- rock salt Zn0.67Mg0.33O with uncompensated vacancies on 2.08% of the O sites, fully relaxed, single Zn32Mg16O47 SQS: LDA (remark: the same calculation in r2SCAN+rVV10 missed its lab check) energy relative to the wurtzite phase 61.9 meV per formula unit
- cubic zinc-blende GaN with 33.3% of the cations substituted by Dy, fully relaxed, single Ga32Dy16N48 SQS: PBEsol (remark: not checked against measurements) energy relative to the wurtzite phase 62.8 meV per formula unit
- Ca/Zr co-doped rocksalt AlN with 8.33% Ca and 8.33% Zr on the cation sites, fully relaxed, single Al40Ca4Zr4N48 SQS: HSE06 on r2SCAN+rVV10 geometries (remark: the same calculation in r2SCAN+rVV10 missed its lab check) energy relative to the wurtzite phase 281.3 meV per formula unit
- Mg/Ta co-doped rocksalt GaN with 25% Mg and 12.5% Ta on the cation sites, fully relaxed, single Ga30Mg12Ta6N48 SQS: PBEsol (remark: the same calculation in r2SCAN+rVV10 missed its lab check) energy relative to the wurtzite phase 346.2 meV per formula unit
- GaN:Ca (rock salt, 6.25 cation% Ca, 2.08% of N sites vacant for charge compensation), fully relaxed, single Ga45Ca3N47 SQS: r2SCAN+rVV10 (remark: this method missed its lab check) energy relative to the wurtzite phase 715.7 meV per formula unit
- ZnO:Sr (8.33 cat%), layered hexagonal structure with the layers fixed flat, fully relaxed, single Zn44Sr4O48 SQS: PBEsol (remark: not checked against measurements) energy relative to the wurtzite phase 125.6 meV per formula unit
- halite-type Al0.75Sc0.25N with gadolinium replacing 12.5% of the host cations, fully relaxed, single Al30Sc12Gd6N48 SQS: HSE06 on r2SCAN+rVV10 geometries (remark: the same calculation in r2SCAN+rVV10 missed its lab check) energy relative to the wurtzite phase 225.0 meV per formula unit
- zinc blende Al0.75Sc0.25N with Zr on 12.5% of the cation sites and compensating vacancies on 4.17% of the cation sites, stress-free, one quasi-random Al28Sc12Zr6N48 cell: LDA (remark: not checked against measurements) energy relative to the wurtzite phase 161.8 meV per formula unit
- hexagonal AlN (layered, sheets fixed flat) with an average B cation-site occupancy of 8.33% and the dopants in successively filled adjacent layers perpendicular to c, no external stress, supercell composition Al44B4N48: r2SCAN+rVV10 (remark: not checked against measurements) energy relative to the wurtzite phase 289.1 meV per formula unit
- halite-type GaN with ytterbium replacing 8.33% of the host cations, fully relaxed, single Ga44Yb4N48 SQS: r2SCAN (remark: the same calculation in r2SCAN+rVV10 missed its lab check) energy relative to the wurtzite phase 800.8 meV per formula unit
- Mg/Ti co-doped rocksalt Al0.67Sc0.33N with 2.08% Mg and 2.08% Ti on the cation sites, fully relaxed, single Al30Sc16TiMgN48 SQS: HSE06 on r2SCAN+rVV10 geometries (remark: the same calculation in r2SCAN+rVV10 missed its lab check) energy relative to the wurtzite phase 93.3 meV per formula unit
- AlN:La (4.17 cat%), layered hexagonal structure with the layers fixed flat, fully relaxed, single Al46La2N48 SQS: LDA (remark: not checked against measurements) energy relative to the wurtzite phase 225.8 meV per formula unit